{"compound": "low-density amorphous InGaZnO₄ (5.24 g/cm³)", "system": "Ga atom (bonded to 4 O at 1.82 to 1.86 Å), defect-free, quenched sample 6", "method": "r2SCAN", "remark": "such values missed their lab check; a learned potential made the glass", "NQCC C_Q for Ga-71 [MHz]": 11.9, "electric field gradient asymmetry parameter": 0.88}